Computed values

formula & space group & case & lab value & theory & remark & result \\
\hline
monoclinic HfO$_{2}$, space group P21/c, with Ce substituted on 12.5% of the cation sublattice & - & on a (111) polar-phase template at +2% epitaxial strain, in its own energetically favored orientation, one Hf$_{28}$Ce$_{4}$O$_{64}$ quasirandom configuration & - & r2SCAN+rVV10 & - & mean net Bader charge of Ce 2.41 e; mean net Bader charge of Hf 2.72 e; mean net Bader charge of O -1.34 e \\
β-Si3N4(0001) with 6.0 NH2 and 6.0 NH per nm² & - & C atom (in C7H13HfN2; bonded to H, 2 C and Hf; one of 5 alike) of the adsorbed product of the step N-Hf(C5H5)(NMe2)2* + NH3 → N-Hf(C5H5)(NH2)(NMe2)* + HNMe2 (earlier: HfCp(NMe2)3 binds at N-H and loses NMe2 as HNMe2), coverage 0.67 per nm² & - & r2SCAN+rVV10 & the product may have lower forms & bond length d(C-H) 1.08 angstrom; length of the shortest carbon–carbon bond 1.41 angstrom; C-C bond length (max) 1.42 angstrom; bond length d(C-Hf) 2.53 angstrom; height relative to the topmost heavy atom of the surface before adsorption 4.1 angstrom \\
polar orthorhombic (Pca21) HfO2 with Mo on 6.25% of the cation sites and compensating vacancies on 3.12% of the cation sites & - & stress-free, one quasi-random Hf29Mo2O64 cell, uniform polarization reversal through the tetragonal structure & - & PBEsol & the same calculation in r2SCAN+rVV10 missed its lab check; the tetragonal structure is distorted; real films switch at far lower fields & E$_{c}$,int from the path's maximum slope, forward direction 18.6 MV/cm; E$_{c}$ (intrinsic, max. path slope, backward) 11.5 MV/cm \\
cubic Ag & Fm$\bar{3}$m & (557) facet, off-cut from (111), not reconstructed & Ag (Fm-3m): mean surface energy = 1.13 J/m² (solid-vapor) & r2SCAN+rVV10 on rescaled PBEsol geometries & not checked against measurements & surface energy per unit area 1.25 J/m2 \\
wurtzite-type ZnO with calcium substituted on 4.17% of the cation sites & - & zero stress, single Zn$_{46}$Ca$_{2}$O$_{48}$ SQS, homogeneous polarization switching via the nonpolar h-BN-like phase & - & HSE06 on r2SCAN+rVV10 geometries & - & computed energy gap (at the transition state) 2.79 eV \\
an isolated pair of neutral Fe and Rb atoms & - & lowest electronic state found, relative to the separate atoms & - & scalar-relativistic r2SCAN & not checked against measurements & interaction energy at a separation of 0.25 Å 9895.2 eV; interaction energy at a separation of 0.3 Å 6555.2 eV; interaction energy at a separation of 0.35 Å 4367.6 eV; interaction energy at a separation of 0.4 Å 2996.1 eV; interaction energy at a separation of 0.45 Å 2139.7 eV; interaction energy at a separation of 0.5 Å 1572.3 eV \\
amorphous SiBCN network in which 8% of the atoms are hydrogen (simulation cell Si$_{28}$B$_{24}$N$_{54}$C$_{8}$H$_{10}$) & - & reaction Si-C + HBr → Si-Br + H-C of one molecule with one Si-C bond, at one 1.77 Å bond picked for a low product, with the attacked Si bonded to 2 N and 1 C, and the leaving C to 1 B and 2 Si at angles of 110° and 117° to the bond & - & r2SCAN on r2SCAN+rVV10 geometries & the same calculation in r2SCAN+rVV10 missed its lab check on reaction energies; the glass is a bond-switching model; other bonds change too; this glass's gap and easiest reactions may be those of defects; the molecule splits at another bond first; the attacked bond doesn't fully break & overall reaction energy from the free gas molecule and guest-free glass to the product (negative if downhill) -2.30 eV \\
pristine TiN(100) & - & reaction Ru(EtCp)2 → C14H17Ru* + H* (by C-H scission, on the surface's metal atoms; Ru(EtCp)2 = bis(ethylcyclopentadienyl)ruthenium) at a full inhibitor layer of dichlorodimethylsilane (bound by SiMe2Cl2 → SiC2H6Cl* + Cl*; 1.7 per nm²), less one molecule per cell,, 1.78 nm² supercell, gas pressure 10 Pa & - & transition-state theory on optB88-vdW//r2SCAN+rVV10 & not checked against measurements; assumes that the H is carried off; from a constrained structure, not a true saddle; its electronic state is in doubt; other bonds change too; with estimated vibrations & log10 of the net turnover frequency in s⁻¹ at 150 °C, neglecting competing reactions 1.4; log10 of the net turnover frequency in s⁻¹ at 250 °C, neglecting competing reactions 2.9; log10 of the net turnover frequency in s⁻¹ at 350 °C, neglecting competing reactions 2.4 \\
amorphous In-Ga-Zn oxide (In:Ga:Zn = 1:3:2) & - & O atom (bonded to 1 In, 1 Ga and 1 Zn; 3.02 Å from the defect) at interstitial H (charge -1; as H on metal; nearest metals In at 1.8 Å, Zn at 2.0 Å, In at 2.8 Å, Ga at 2.9 Å and Zn at 3.2 Å) & - & r2SCAN & not checked against measurements; a learned potential made the glass; usually not the lowest form at this charge; without the cell's charged background, about 0.2 eV higher per unit of positive charge; with the core hole its sign may differ & O 1s BE shift (initial state only) vs. mean O BE of the defect-free film -0.32 eV; initial-state contribution to the O 1s binding energy shift, referenced to the same atom with no defect present -0.13 eV \\
Sb solute occupying a host-atom site in the Σ5 (210)/[001] symmetric tilt GB of fcc Cu & - & coverage of 1 Sb per 0.14 nm² of grain boundary, loaded in tension perpendicular to the boundary at 0 K without Poisson contraction, 30-site bicrystal supercell with a smallest lateral dimension of 3.6 Å and boundaries separated by 12 Å, strain referenced to the pristine bicrystal's length & - & r2SCAN & not fully relaxed & r$_{void}$ (largest void, to the closest nucleus) at 21% applied strain 2.6 angstrom; largest lateral slip between neighbouring atoms (at 21% strain) 0.5 Å \\
bare Pt(111) & - & reaction [C4H9S]* + Ru(tmm)(CO)3 → [C4H9S]Ru(tmm)(CO)2* + CO (Ru(tmm)(CO)3 = tricarbonyl(trimethylenemethane)ruthenium) at a full inhibitor layer of butanethiol (bound by BuSH → C4H9S* + ½ H2; 5.4 per nm²), less one molecule per cell,, 1.67 nm² cell, gas at 10 Pa & - & transition-state theory on r2SCAN+rVV10 & not checked against measurements; from a constrained structure, not a true saddle; the true top may be higher; with estimated vibrations & log10 of the forward prefactor in s⁻¹ at 250 °C, with the adsorbed state as the initial state 11.8; log10 of the surface reaction rate constant relative to the adsorbed state, k in s⁻¹, T = 250 °C -13.4 \\
pristine C54-TiSi$_{2}$(001) & - & reaction Hf(OtBu)4 → C16H35HfO4* + H* (by C-H scission; Hf(OtBu)4 = tetrakis(tert-butoxo)hafnium), supercell area of 1.57 nm² & - & RPBE//r2SCAN+rVV10 & not checked against measurements; the slab has a lower form & reaction energy from the separated reactants to the adsorbed products 1.56 eV \\
otherwise bare Si(001)-2×1 & - & band of the Sn-H stretch of SnH bonded to three Si (one mode per cell) at the reacting site before the step Cl* + H* → HCl(g) (at neighbouring atoms of two dimers in one row (Si-Cl and Sn-H)), simulation cell of 2.4 nm² & - & PBEsol & not checked against measurements & IR intensity per cell with the field normal to the surface 28 km/mol \\
surface reaction SiOC(CH$_{3}$)(CHC(CH$_{3}$)(O))(ads) → acac(ads) + Si(ads) on Rh(111) & - & acac: acetylacetonate & - & optB88-vdW//rev-vdW-DF2 & not checked against measurements & energy change of the surface reaction, each species adsorbed on its own 0.29 eV \\
amorphous 2:2:1 indium-gallium-zinc oxide & - & O atom (bonded to 1 In, 1 Ga and 1 Zn; 3.50 Å from the defect) at interstitial H (charge +1; as a hydroxyl; nearest metals In at 2.3 Å, In at 2.6 Å, In at 2.7 Å, In at 2.7 Å and Ga at 3.0 Å) & - & LAK on r2SCAN geometries & such values missed their lab check; a learned potential made the glass; includes a lasting rearrangement of the glass & nuclear quadrupole coupling constant C_Q of ¹⁷O 5.58 MHz \\
dissociative attachment process e + CHFBrI → I + CHFBr⁻ in the gas phase & - & - & - & ωB97M-V//ωB97X-D3(BJ) & not checked against measurements & thermochemical threshold E$_{th}$(0 K) 0.65 eV \\